Simulation summary

Within r²SCAN, HgZnSeTe in P3m1 (remark: doubtful) is found to have a stiffness matrix element C44 of 15.49 GPa, a ν_VRH of 0.349, a polycrystalline longitudinal elastic wave velocity v_l of 3.181 km s⁻¹, an isotropic aggregate V_S of 1.533 km s⁻¹ and a Debye temperature derived from elastic moduli of 167.1 K.